Q: What does DFT (PBEsol) give for the (0001) surface of InSnI3 [R-3] (7.8 Å film)?
A: The ionization energy is 4.69 eV.

Task: estimate the HISS result for orthorhombic dysprosium aluminate.
Answer: magnetic moment 1.00 μB per atom

Task: estimate the HSE06 hybrid DFT result for CaLa6Te8 [I4/mmm] (remark: doubtful).
Answer: density of states within about 0.4 eV of the Fermi level 0.345 states/eV per atom

Q: What does r2SCAN meta-GGA give for a neutral Cd vacancy (site 1 of 4) in Cd4S5TeZn2 [Cm, No. 8] (24-site supercell) (remark: doubtful: the moment doesn't fit the electron count, so bands are partly filled on this k-mesh)?
A: The net spin moment of the cell is 1 μB and the largest spin moment on one atom is 0.217 μB.

Q: What does HSE06 hybrid DFT give for an As atom occupying an Au lattice site in AuGeHf4N2 [P-6m2, No. 187] (site fraction 1/4)?
A: The density of states within about 0.4 eV of the Fermi level is 0.299 states/eV per atom.

Q: What does r2SCAN meta-GGA give for a neutral O vacancy (next to 1 V) in O5SrV2 [P21/m, No. 11] (32-site supercell)?
A: The net spin moment of the cell is 2 μB and the largest spin moment on one atom is 1.864 μB.

Q: What does r2SCAN meta-GGA give for Ni2Cu4Al [R3m]?
A: The lattice constant a is 2.570 Å, the lattice constant c is 42.45 Å, the density is 8.180 g/cm³, the mean distance to the nearest neighbour is 2.488 Å and the shortest distance between two atoms is 2.434 Å.

Q: What does DFT (PBEsol) give for an isolated sheet of SiP (silicon phosphide)?
A: The electron affinity is 4.23 eV.

Task: estimate the HSE06 hybrid DFT result for the (100) face of CaRhSi [P4/nmm, No. 129] (8.2 Å slab) (remark: doubtful: it includes the strain energy of another functional's geometry).
Answer: surface energy 1.20 J/m²

Q: What does vdW-DF-cx give for a Si atom occupying an In lattice site (site 3 of 4) in AsIn3Sb2 [P-4m2, No. 115] (site fraction 1/12) (remark: doubtful: it includes the strain energy of another functional's geometry)?
A: The substitution energy is 0.97 eV.

Q: What does r²SCAN+D3(BJ) give for a sheet of Zr2TaSe5Te [Cm] (2 layers)?
A: The mean distance to the nearest neighbour is 2.658 Å, the height between the outermost atoms is 9.894 Å and the mean spacing of the layers is 6.393 Å.

Task: estimate the rMS-RPBEl result for SbTi3 [Pm-3m, No. 221].
Answer: density of states within about 0.2 eV of the Fermi level 1.376 states/eV per atom and mean Fermi velocity 2.355 10⁵ m/s

Q: What does r2SCAN meta-GGA give for Al7Au16Ge [Fmmm, No. 69] (two dopants in close proximity)?
A: The density of states within about 0.4 eV of the Fermi level is 0.237 states/eV per atom.

Q: What does DFT (PBEsol) give for the (100) surface of CdZn2O3 [I-4m2] (8.3 Å film)?
A: The calculated band gap is 0.68 eV.

Task: estimate the PET-OMat-S (machine-learned potential) result for Ni6W7 [R-3m, No. 166].
Answer: formation energy 0.01 eV per atom

Task: estimate the HSE06 hybrid DFT result for the (101) surface of La5In3 [I4/mcm] (13.8 Å film).
Answer: work function 3.19 eV

Task: estimate the HSE06 hybrid DFT result for a neutral Y interstitial in YLuSc2O6 [R3] (40-atom cell).
Answer: calculated widest gap near the Fermi level 4.793 eV and calculated gap between filled and empty levels 0.000 eV

Task: estimate the r2SCAN meta-GGA result for Ba2PbSc4O9 [R-3m].
Answer: volume 14.3 Å³ per atom

Task: estimate the r2SCAN meta-GGA result for a Zn atom occupying an As lattice site (site 2 of 2) in a sheet of As2S2Se (site fraction 1/8).
Answer: electron affinity 5.61 eV

Q: What does HSE06 hybrid DFT give for the (110) surface of MnFeAl2 [Fm-3m] (8.2 Å film)?
A: The magnetic moment is 1.51 μB per atom.

Task: estimate the DFT (PBEsol) result for P substituting for N (next to 4 Al) in Sc2Al3N5 [Imm2] (1 in 25).
Answer: substitution energy 2.80 eV

Task: estimate the HSE06 hybrid DFT result for the (10-10) surface of Hf2Pd3In [P-3m1] (4.0 Å film).
Answer: calculated band gap 0.00 eV

Task: estimate the HSE06 hybrid DFT result for the (110) surface of K4AgCl5 [I4] (13.5 Å film).
Answer: calculated band gap 4.42 eV

Task: estimate the DFT (PBEsol) result for Mo3Ti [Immm, No. 71].
Answer: elastic Debye temperature 425.6 K